Calculated properties

| formula | space group | case | theory | surface energy [J/m²] |
|---|---|---|---|---|
| orthorhombic praseodymium aluminate | - | (121) slab | r²SCAN | 1.57 |
| VAsO4 | Cmcm | (100) slab | r²SCAN | 0.24 |
| HfZr2O6 | P42/nmc | (203) surface | r²SCAN | 1.42 |
| Al2Cu2Ca3O5S2 | I4/mmm | (105) slab | r²SCAN | 0.96 |